- C at the symmetric [1-210] tilt grain boundary with (20-21) boundary plane in hcp Ru, one solute atom per 0.72 nm²: r²SCAN (remark: not checked against measurements; the host has moments that may be an artifact) surface segregation energy from an interstitial site in bulk Ru, solute at its most stable site on either fracture surface (negative if bound) -2.15 eV